First-principles data

A (110) slab of MoNb2Hf (P4/mmm, No. 123) (4.6 Å thick) was studied in DFT (r2SCAN), where its electronic density of states near the Fermi level (within about 0.2 eV) equals 1.212 states/eV per atom. Within DFT-PBEsol, Ti2ZrHf6 (P6/mmm, No. 191) is found to have an electronic density of states near the Fermi level (within about 0.2 eV) of 0.917 states/eV per atom. A (100) slab of Ru2CaGeAs (I4mm, No. 107) (6.3 Å thick) was studied in DFT-PBEsol, where its electronic density of states near the Fermi level (within about 0.2 eV) equals 0.796 states/eV per atom. A 2D form of WTa2S5Se (Cm, No. 8) (1-layer) was studied in rVV10, where its electronic density of states near the Fermi level (within about 0.2 eV) equals 0.611 states/eV per atom. The (10-11) surface of Au6Cu7 (R-3m) (8.4 Å film) was studied in DFT (r2SCAN), where its electronic density of states near the Fermi level (within about 0.2 eV) equals 0.306 states/eV per atom. CoRuMgSi (F-43m, No. 216) was studied in r2SCAN+rVV10, where its electronic density of states near the Fermi level (within about 0.2 eV) equals 0.398 states/eV per atom and its mean Fermi speed equals 5.810 10⁵ m/s. A (100) thin film of CoRh2Se6 (film thickness ~9 Å, plane indexed on the ordered lattice, S replacing the outermost Se atoms) was studied in hybrid DFT (HSE06) (remark: doubtful: the average over energy may be far from the value at the Fermi level itself, and can even change the other way), where its electronic density of states near the Fermi level (within about 0.2 eV) equals 0.542 states/eV per atom. Within hybrid DFT (HSE06), a (110) slab of Ag4HfMg5 (P4/mmm, No. 123) (8.9 Å thick) is found to have an electronic density of states near the Fermi level (within about 0.2 eV) of 0.448 states/eV per atom. A (100) slab of Ga2PtRhCa (P4/nmm, No. 129) (6.4 Å thick) was studied in DFT (r2SCAN) (remark: doubtful), where its electronic density of states near the Fermi level (within about 0.2 eV) equals 0.351 states/eV per atom. Within vdW-DF2, a (101) film of ScZrSe (about 10 Å thick (on the ordered crystal's own axes)) is found to have an electronic density of states near the Fermi level (within about 0.2 eV) of 1.020 states/eV per atom. Within r2SCAN+rVV10, the (001) surface of TiMnSb (Pnma) (11.7 Å film) (remark: doubtful: the run may have ended in a false, metastable or unconverged electronic or spin state) is found to have an electronic density of states near the Fermi level (within about 0.2 eV) of 0.528 states/eV per atom, a spin polarization near the Fermi level of -39.59 % and a largest local magnetic moment (spin contribution) of 4.272 μ_B. Within rMS-RPBEl, the (10-10) surface of La6AlSb2 (P-62m) (22.0 Å film) is found to have an electronic density of states near the Fermi level (within about 0.2 eV) of 1.372 states/eV per atom.